Crystal & System & Functional & Remark & Distance between the tungsten solute and its closest nitrogen neighbor [angstrom] & Distance between the tungsten solute and its closest ruthenium neighbor [angstrom] & Distance between the tungsten solute and its closest titanium neighbor [angstrom] & W solute charge from Bader analysis [e] & m_Hirshfeld of the W solute [Bohr magnetons] & Voronoi volume of the W solute [Å^3] \\
\hline
W segregant at the N-terminated Ru(0001)/TiN(111) coincidence interface & optimal segregation site, A = 1.01 nm² per solute, coincidence lattice of 16:13 surface meshes, azimuthal rotation 13.9°, TiN strained by 0.3% and 0.3% & r2SCAN meta-GGA & an idealized interface, with no sites tried inside the TiN & 2.18 & 2.67 & 2.72 & 1.38 & 0.00 & 12.0 \\